* α-cristobalite SiO2(101) with 4.9 single silanols per nm², reaction O-H* + GeCl4 + H2O → O-GeCl3* + HCl + H2O (first ligand exchange), 1.63 nm² cell: HSE06-D3(BJ)//r2SCAN+rVV10 (remark: not checked against measurements) E_ads of both molecules co-adsorbed before reaction, negative when bound -1.29 eV, ΔE from infinitely separated reactants to infinitely separated products -0.01 eV, energy of reaction ΔEr at the most favourable site studied (reactants and products both separated) -0.10 eV, ΔE (separated reactants → adsorbed products, before desorption) -0.70 eV, combined desorption energy of both gaseous products 0.69 eV
* amorphous Si2N2O with NH2, OH and NH surface densities of 1.7, 3.4 and 3.4 nm⁻², respectively, etch step (*NH)2(*O)SiF + HF(g) + H2O(g) → (*NH)(*O)SiF2 + *NH2 + H2O(g) (HF breaking the Si-N back bond, with H2O as the proton's relay), Si center with initial d(Si–F) = 1.59 Å, d(Si–O) = 1.64 Å and d(Si–N) = 1.69, 1.71 Å, breaking the 1.71 Å bond, cell area 1.18 nm²: rev-vdW-DF2//r2SCAN+rVV10 (remark: not checked against measurements; a proton is already shared or passed in the adsorbed state; one patch of a glass that a learned potential made; one site of one small amorphous model; the surface is metastable, as it has a lower form) combined adsorption energy E_ads of both molecules in the pre-reaction complex (negative if favourable) -1.58 eV
* OH/H-terminated GaAs(110) (OH on every top Ga, H on every top As), etch step *Ga + *OH + HCl(g) + H2O(g) → *Ga-Cl + H2O(g) + H2O(g) (HCl turning OH into H2O, with H2O as the proton's relay), 1.35 nm^2 surface supercell: RPBE//r2SCAN+rVV10 (remark: not checked against measurements; the surface is metastable, as it has a lower form) combined adsorption energy of the two reactant molecules before reaction (negative = exothermic) -0.41 eV, ΔEr from isolated reactants to desorbed products -0.47 eV, energy of reaction at the most favorable site found, from isolated reactants to desorbed products -0.68 eV, reaction energy before product desorption, relative to the separated reactants -0.95 eV
* β-Si3N4(0001) with 6.0 Cl and 6.0 NH per nm², etch step (*N)2(*NH)SiCl + HCl(g) + H2O(g) → (*N)2SiCl2···*NH2 + H2O(g) (HCl adding across the Si-N back bond (to *NH), with H2O as the proton's relay), 1.50 nm² cell: r2SCAN+rVV10 (remark: not checked against measurements) combined adsorption energy E_ads of both molecules in the pre-reaction complex (negative if favourable) -0.61 eV, relative energy of the separated products (separated reactants = 0) 1.76 eV
* Ge(110), with one H on each top Ge atom, etch step (*Ge)(*GeH)Ge(OH)2 + H2O(g) + NH3(g) → (*Ge)Ge(OH)3 + *GeH2 + NH3(g) (H2O breaking the Ge-Ge chain bond, with NH3 as the proton's relay; once the site has reacted with 1 H2O), 1.36 nm² cell: HSE06-D3(BJ)//r2SCAN+rVV10 with a ωB97M-V cluster correction (remark: not checked against measurements) combined adsorption energy E_ads of both molecules in the pre-reaction complex (negative if favourable) -0.91 eV, relative energy of the separated products (separated reactants = 0) 0.40 eV, energy of the adsorbed products relative to the separated reactants 0.20 eV, desorption energy of the gas-phase product 0.20 eV
* OH-functionalized amorphous Ta2O5 at 4.7 OH/nm², etch step *Ta + *OH + HF(g) + H2O(g) → *Ta-F + H2O(g) + H2O(g) (HF turning OH into H2O, with H2O as the proton's relay), at a site with one Ta that starts bonded to O at 1.88, O at 1.89, O at 1.90, O at 1.91 and O at 2.05 Å, 1.27 nm² cell: HSE06-D3(BJ)//r2SCAN+rVV10 (remark: not checked against measurements; one patch of a glass that a learned potential made; the surface is metastable, as it has a lower form) combined adsorption energy E_ads of both molecules in the pre-reaction complex (negative if favourable) -1.44 eV, relative energy of the separated products (separated reactants = 0) -0.36 eV, energy of reaction for the most favourable site examined, with reactants and products at infinite separation -0.53 eV, energy of the adsorbed products relative to the separated reactants -1.82 eV
* OH/H-terminated AlN(10-10) (one OH per surface Al, one H per surface N), etch step *Al + *OH + HCl(g) + H2O(g) → *Al-Cl + H2O(g) + H2O(g) (HCl turning OH into H2O, with H2O as the proton's relay), supercell cross-section 0.93 nm²: r2SCAN+rVV10 (remark: not checked against measurements; the surface is metastable, as it has a lower form) combined adsorption energy E_ads of both molecules in the pre-reaction complex (negative if favourable) -1.06 eV, relative energy of the separated products (separated reactants = 0) -0.17 eV, energy of the adsorbed products relative to the separated reactants -1.25 eV, combined desorption energy of the two volatile products 1.08 eV
* Si0.5Ge0.5(100)-(2×1), with one H on each dimer atom, etch step (*Ge)(*Si)Si(OH)2 + H2O(g) + H2O(g) → (*Ge)Si(OH)3 + *SiH + H2O(g) (H2O breaking the Si-Si back bond, with a second H2O as the proton's relay; once the site has reacted with 1 H2O), at the Si that starts bonded to O at 1.64, O at 1.65, Si at 2.36 and Ge at 2.41 Å, whose 2.36 Å bond breaks, 1.22 nm² cell: r2SCAN+rVV10 (remark: not checked against measurements; one random arrangement of the alloy) combined adsorption energy E_ads of both molecules in the pre-reaction complex (negative if favourable) -1.06 eV, energy of reaction for the most favourable site examined, with reactants and products at infinite separation -0.96 eV
* NH2/H-terminated GaN(10-10) (one NH2 per surface Ga, one H per surface N), etch step *Ga + *NH2 + HF(g) + H2O(g) → *Ga-F + H2O(g) + NH3(g) (HF turning NH2 into NH3, with H2O as the proton's relay), supercell cross-section 0.99 nm²: RPBE//r2SCAN+rVV10 (remark: not checked against measurements) combined adsorption energy E_ads of both molecules in the pre-reaction complex (negative if favourable) -0.76 eV, relative energy of the separated products (separated reactants = 0) -0.94 eV, energy of reaction for the most favourable site examined, with reactants and products at infinite separation -1.08 eV, energy of the adsorbed products relative to the separated reactants -0.23 eV
* Br-terminated Si(100)-(2×1) (one Br per dimer atom), etch step (*Si)2(*SiBr)SiBr + H2O(g) + H2O(g) → (*Si)2(*SiBr)Si(OH) + HBr(g) + H2O(g) (H2O replacing Br, with a second H2O as the proton's relay), supercell cross-section 1.18 nm²: HSE06-D3(BJ)//r2SCAN+rVV10 with a ωB97M-V cluster correction (remark: not checked against measurements) combined adsorption energy E_ads of both molecules in the pre-reaction complex (negative if favourable) -0.53 eV, relative energy of the separated products (separated reactants = 0) 0.23 eV, energy of the adsorbed products relative to the separated reactants -0.41 eV, combined desorption energy of the two volatile products 0.63 eV
* hydroxylated monoclinic ZrO2(-111), with 2.3 terminal OH, 2.3 bridging OH and 2.3 H2O per nm², etch step *Zr + *OH + HF(g) + H2O(g) → *Zr-F + H2O(g) + H2O(g) (HF turning OH into H2O, with H2O as the proton's relay), 1.33 nm² cell: r2SCAN+rVV10 (remark: not checked against measurements) combined adsorption energy E_ads of both molecules in the pre-reaction complex (negative if favourable) -1.75 eV, relative energy of the separated products (separated reactants = 0) -0.28 eV, energy of reaction for the most favourable site examined, with reactants and products at infinite separation -0.51 eV, energy of the adsorbed products relative to the separated reactants -2.19 eV
* fluorinated bixbyite Y2O3(111), with 9.3 F per nm², etch step *YF3 + *O + HF(g) + H2O(g) → *YF3-F + *O-H + H2O(g) (HF splitting its H-F bond over YF3 and O, with H2O as the proton's relay), 1.94 nm² cell: rev-vdW-DF2//r2SCAN+rVV10 (remark: not checked against measurements; the surface has many forms, and lower ones may exist) combined adsorption energy E_ads of both molecules in the pre-reaction complex (negative if favourable) -1.42 eV, relative energy of the separated products (separated reactants = 0) -0.14 eV, energy of the adsorbed products relative to the separated reactants -0.86 eV
* hydroxylated β-Ga2O3(010), with 5.8 terminal OH and 5.8 bridging OH per nm², etch step *Ga + *OH + HF(g) + H2O(g) → *Ga-F + H2O(g) + H2O(g) (HF turning OH into H2O, with H2O as the proton's relay), 1.37 nm² cell: HSE06-D3(BJ)//r2SCAN+rVV10 (remark: not checked against measurements) combined adsorption energy E_ads of both molecules in the pre-reaction complex (negative if favourable) -1.23 eV, relative energy of the separated products (separated reactants = 0) 0.22 eV, energy of reaction for the most favourable site examined, with reactants and products at infinite separation -0.38 eV, energy of the adsorbed products relative to the separated reactants -1.68 eV
* 4H-SiC(000-1):H (1 H per top C), etch step (*Si)3CH + HF(g) + H2O(g) → (*Si)3CF + H2(g) + H2O(g) (HF replacing H, with H2O as the proton's relay), supercell cross-section 0.98 nm²: rev-vdW-DF2//r2SCAN+rVV10 (remark: not checked against measurements; on the hexagonally stacked one of this polytype's two terraces) combined adsorption energy E_ads of both molecules in the pre-reaction complex (negative if favourable) -0.67 eV, relative energy of the separated products (separated reactants = 0) 1.25 eV